- Ni4Cr (space group I4/m), fixed NbNi4 cell: DFT (LDA) magnetic moment 0.00 μB per atom